Q: What does the study of a defect (r2SCAN, against HSE06's band edges) give for O vacancy in Ti2SnO6 (Fddd)?
A: The mid-gap formation energy of an O vacancy at the oxygen-poor limit is -0.14 eV.

Task: estimate the the study of a defect (r2SCAN, against HSE06's band edges) result for an O monovacancy in neodymium tantalate (NdTaO₄) (P2₁/c, no. 14).
Answer: mid-gap formation energy of an O vacancy at the oxygen-poor limit -1.21 eV

Task: estimate the the study of a defect (r2SCAN, against HSE06's band edges) result for O vacancy in LaAlO3 (I4/mcm).
Answer: mid-gap formation energy of an O vacancy at the oxygen-poor limit -1.36 eV

Task: estimate the the study of a defect (r2SCAN, against HSE06's band edges) result for an O monovacancy in La₂HfO₅ (Pnma, no. 62).
Answer: mid-gap formation energy of an O vacancy at the oxygen-poor limit -1.69 eV

Task: estimate the the study of a defect (r2SCAN, against HSE06's band edges) result for an O monovacancy in magnesium orthotitanate (Mg₂TiO₄) (Pnma, no. 62).
Answer: mid-gap formation energy of an O vacancy at the oxygen-poor limit -0.24 eV

Q: What does the study of a defect (r2SCAN, against HSE06's band edges) give for an O monovacancy in La₅Nd₃O₁₂ (I2₁2₁2₁, no. 24)?
A: The mid-gap formation energy of an O vacancy at the oxygen-poor limit is -1.54 eV.

Task: estimate the the study of a defect (r2SCAN, against HSE06's band edges) result for an O monovacancy in Y₂Zr₅O₁₃ (P1̄, no. 2).
Answer: mid-gap formation energy of an O vacancy at the oxygen-poor limit -2.66 eV

Q: What does the study of a defect (r2SCAN, against HSE06's band edges) give for an O monovacancy in ordered Hf₀.₅Zr₀.₅O₂ (Cmmm, no. 65)?
A: The mid-gap formation energy of an O vacancy at the oxygen-poor limit is -0.42 eV.